At the DFT (r2SCAN) level, an YNi₃ contact to Ge(001) shows an areal energy density of the interface of -0.95 J/m².

According to r2SCAN+rVV10, an orthorhombic Ru₂Si(100)/hexagonal VB₂(101̄1) stack has a work of separation per unit area of 4.18 J/m², a closest atomic contact across the interface of 2.11 angstrom and a work function of Ru₂Si minus that of VB₂ of -0.23 eV.